Simulation summary

Si(100)-(2×1), with one NH2 and one H on each dimer, and every NH2 on the same side of the row, band of the antisymmetric Mo-O stretch of O bonded to Mo (one mode per cell) at the reacting site after the step N-H* + MoO2Cl2 → N-MoO2Cl* + HCl, 1.2 nm² cell | rev-vdW-DF2 (remark: the product may have lower forms) | ⟨d⟩ of the stretching bonds 1.714 angstrom
Mo(110), with half a layer of O in threefold hollows (2×1), C atom (bonded to O and Ru) of intact adsorbed tricarbonyl(2,3-dimethylbutadiene)ruthenium, coverage 0.89 per nm² | RPBE ΔSCF on r2SCAN+rVV10 geometries (remark: not checked against measurements; at best metastable, as a reacted form is lower) | chemical shift ΔEb of the C 1s photoelectron line, aligned to vacuum by adding the pre-adsorption work function and referred to C attached to O and Ru in gas-phase Ru(dmbd)(CO)3 -1.46 eV
In-Zn-O in the amorphous phase (In:Zn at. ratio 1:5), H atom (neighbours Zn at 1.63 Å (which has 3 O), Zn at 1.72 Å (3 O); nearest O at 2.42 and 2.96 Å) at an O vacancy holding one H (charge +1; as H on metal; the missing O was bonded to 4 Zn; nearest metals Zn at 1.9 Å, Zn at 2.0 Å, Zn at 2.0 Å, Zn at 2.8 Å and Zn at 3.1 Å) | r2SCAN meta-GGA (remark: such values missed their lab check, which had only other elements; a learned potential made the glass) | ²H quadrupole coupling C_Q (eQV_zz/h) 0.055 MHz | asymmetry parameter η of the electric field gradient tensor 0.63
O vacancy next to 2 N incorporated in place of 2 O near the interface of an amorphous SiO2 film on amorphous InGaZnO4 in model 2, 3.2 Å deep in a-InGaZnO4, measured from interface 1 | HISS (remark: one site in one model; a metastable level in HSE06; a nearby site is lower; a lower state of another sort isn't counted; includes a wider rearrangement of the stack; the same calculation in HSE06 missed its lab check) | E(+1/0) − EV, with EV of amorphous InGaZnO4 2.14 eV
Ta(CH3)3(ads) → Ta(CH3)2(ads) + CH3(ads) on ε-TaN(10-11) (N termination) | harmonic transition-state theory on RPBE//rev-vdW-DF2 | log10 k_fwd (s⁻¹) at 200 °C 10.1 | log10 k_fwd (s⁻¹) at 300 °C 10.6 | log10 k_fwd (s⁻¹) at 400 °C 10.9 | log10 of the reverse reaction rate per site in s⁻¹ at unit coverages and 300 °C 5.2
first intermediate in the aqueous cleavage of the Si-C bond of SiF3-CH3 (a cluster model of a low-k organosilicate) by HF2⁻, 6 further explicit waters, etchant at 1 mol/L, associative path; at this point: adduct | B3LYP-D4/C-PCM | d(Si–C) for the bond to the leaving group 1.860 angstrom
F_O in a-In2O3, at an O site with original In–O bond lengths of 2.04, 2.05 and 2.10 Å, EF at the CBM, referenced to ½F2 and ½O2 | DD-PBE0 (remark: a learned potential made the glass; not checked against measurements; one site in one model; may include the glass's own relaxation; the ion has left its site, so it's more like an interstitial near a neutral vacancy) | energy required to form the defect in charge state -1 -0.41 eV
Ag (space group Fm-3m), Be on Ag's site at the intrinsic stacking fault on (111) | r2SCAN (VASP) (remark: not checked against measurements) | ΔE_seg (site adjacent to the fault plane, nearest position, negative = segregation favored) -0.005 eV
one Ti atom replacing one Al atom 1.1 Å under the Al-terminated (110) face of Al3Ti | BEEF-vdW on rescaled rev-vdW-DF2 geometries (remark: the same calculation in rev-vdW-DF2 missed its lab check on pure metals) | Ti-for-Al substitution energy vs. solid titanium and aluminum 0.31 eV | E_segr from a like site at 4.0 Å depth to this site (negative if exothermic) 0.01 eV
wurtzite CoO(0001) with 5.7 bridging OH per nm² (a model of native cobalt oxide), reaction O-H* + Hf(OiPr)4 → O-Hf(OiPr)3* + iPrOH (Hf(OiPr)4 = tetraisopropoxohafnium), surface cell area 1.40 nm², p = 10 Pa | transition-state theory on optB88-vdW//r2SCAN+rVV10 (remark: r2SCAN+rVV10 missed its lab check on sticking probabilities; this method nearly closes the oxide's gap) | log10(k_−1/s⁻¹) for the reverse step at 250 °C 12.1 | log10 of the probability of reaction per gas-surface collision at 250 °C 0.0
4H-silicon carbide, P–F defect pair (P_Si–F_C), 4H polytype, charge +1, spin 1/2, on the hexagonal site of Si and the quasi-cubic site of C, about C1 symmetry, nucleus: F with 2 Si at 1.77 Å, part of the defect, 2.58 Å from the atom with the most spin | HSE06 hybrid DFT | ∫(ρ↑ − ρ↓) dV over the atom's Voronoi cell 0.071 electrons | s-orbital spin population in the atom's PAW sphere 0.004 electrons | local p-channel spin population (PAW-sphere projection) 0.017 electrons
a-InGaZnO (In:Ga:Zn = 2:1:1), O atom (bonded to 2 In and 1 Ga; 3.40 Å from the defect) at an O vacancy (charge +2; the missing O was bonded to 2 In and 1 Zn; nearest metals In at 2.5 Å, In at 2.5 Å, Zn at 2.6 Å, Ga at 2.7 Å and Ga at 3.4 Å) | r2SCAN meta-GGA (remark: such values missed their lab check; a learned potential made the glass) | oxygen-17 quadrupolar coupling C_Q 5.45 MHz | asymmetry parameter η of the electric field gradient tensor 0.34
Fe substitutional at the W site of freestanding single-layer 2H-WS2 | rev-vdW-DF2 | most stable charge state for EF at midgap 0.00 e
hydrogenated silicon nitride glass (SiN:H, H atomic fraction 20%) represented by Si44N62H26, reaction Si-N + HF → Si-F + H-N of one molecule with one Si-N bond, at one 1.79 Å bond picked for a low transition state, with the attacked Si bonded to 1 H and 3 N, and the leaving N to 1 H and 2 Si at angles of 109° and 136° to the bond | r2SCAN+rVV10 (remark: this method missed its lab check on reaction energies; the glass is a bond-switching model; the molecule falls apart with no barrier) | ΔG_rxn (25 °C, each gas at 1 bar) -1.24 eV | ΔG_rxn (400 °C, each gas at 1 bar) -0.67 eV | ΔG_rxn (900 °C, each gas at 1 bar) 0.08 eV
cyclo[CH2CH2CH2CH2CH2CH2](ads) on Rh(111) | r2SCAN+rVV10//rev-vdW-DF2 (remark: the same calculation in rev-vdW-DF2 missed its lab check on binding energies; the slab's lower magnetic state isn't used) | free energy of adsorption with harmonic vibrational contributions at 200 °C and 10 Pa 0.13 eV | free energy of adsorption with harmonic vibrational contributions at 300 °C and 10 Pa 0.36 eV | free energy of adsorption with harmonic vibrational contributions at 400 °C and 10 Pa 0.59 eV
amorphous-phase InGaZnO4, O atom (bonded to 3 In and 1 Zn; 2.61 Å from the defect) at an O vacancy holding one H (charge +1; as H on metal; the missing O was bonded to 2 In, 1 Ga and 1 Zn; nearest metals Ga at 2.0 Å, In at 2.3 Å, Zn at 2.3 Å, In at 2.4 Å and Zn at 3.3 Å) | LAK on r2SCAN geometries (remark: such values missed their lab check; a learned potential made the glass; the sign means little, as η is near 1) | oxygen-17 quadrupolar coupling C_Q -1.60 MHz